DFT results

The reaction Si-O + NH3 → Si-NH2 + H-O of one molecule with one Si-O bond in HfSiO4 in non-crystalline form (at one 1.59 Å bond picked as typical, with the attacked Si bonded to 4 O, and the leaving O to 1 Si and 1 Hf at an angle of 157° to the bond, at the transition state) was studied in r²SCAN+rVV10 (remark: a learned potential made the glass; the attacked bond doesn't fully break; a higher saddle may lie on the way), where its Bader charge of the attacked Si equals 3.23 e, its Bader charge of the leaving O equals -1.45 e, its Bader charge of the molecule's N equals -1.44 e and its Bader charge of the transferred H equals 0.62 e.
hexagonal ZnO (P63mc) with Bi substituting for 6.25% of the Zn atoms (2.6×10²¹ cm⁻³) (periodic array of neutral dopants, at the undoped r2SCAN lattice, no spin-orbit coupling) was studied in HSE06 on r²SCAN geometries (remark: not checked against measurements; one dopant per cell can't show mixed charge states), where its number of free electrons per dopant equals 1.
Within rev-vdW-DF2, the bilayer with ZrS2 below and PtSSe above, AbC AcB stacking, PtSSe layered S-Pt-Se from the bottom (sites lettered from the bottom, anions in capitals, strained to a common lattice) (remark: not checked against measurements) is found to have a theoretical band gap of 0.72 eV.
N_O + H near the interface of amorphous Al2O3 on amorphous InGaZnO4 (2.5 Å into the amorphous InGaZnO4 from interface 1) was studied in hybrid DFT (HSE06) (remark: one site in one model; includes a wider rearrangement of the stack; the passivant doesn't stay bonded at the defect; not checked against measurements), where its binding energy (positive if bound) relative to a free H atom (charge +5 before and after) equals 3.29 eV.